Computed values

Calculations on TiNb2CN2 (P3m1) with PBEsol yield a heat of formation of -1.2 eV atom⁻¹.

Calculations on Y6GaAlN8 (C2/m) with PET-MAD-S 1.6+D3(BJ) (machine-learned potential) yield a heat of formation of -1.7 eV atom⁻¹.